Simulation summary

Compound & System & Theory & Remark & Initial-state In 1s core-level shift (CLS) from the mean In binding energy in the defect-free film [eV] & Initial-state ΔBE(In 1s) vs. the same atom without the defect [eV] \\
\hline
amorphous ternary oxide containing indium and zinc in a mole ratio of 5 to 1 & In atom (bonded to 6 O; 3.99 Å from the defect) at an O vacancy holding one H (charge -1; as H on metal; the missing O was bonded to 3 In; nearest metals In at 1.9 Å, In at 2.0 Å, In at 3.4 Å, In at 3.5 Å and Zn at 3.5 Å) & r²SCAN & not checked against measurements; a learned potential made the glass; it may ionize in a larger cell; metals trap two of the electrons, and in HSE06 such forms are almost never as stable as charge +1; without the cell's charged background, about 0.2 eV higher per unit of positive charge; with the core hole its sign may differ & -0.44 & -0.18 \\